DFT results

When the (110) surface of CsCl-type CsAu [Pm-3m] (6.2 Å film) is calculated with HSE06@PBE, the theoretical smallest direct gap is 2.223 eV.